Computed values

crystal  space group  system  method  displacement Δz from the ideal bulk site along the outward normal of the vicinal surface [Å]  mean signed deviation of bond lengths from their bulk values [%]  εd − EF (occupied states only) [eV]
Rh  Fm-3m  kink in the {100}-microfaceted close-packed step (A step) on the (111) surface, unreconstructed kinked (659) surface with 8.8 Å terraces and a kink every 9.3 Å, mean over Rh sites with CN = 10 (r_cut = 3.20 Å)  DFT-PBEsol  0.04  0.0  -2.68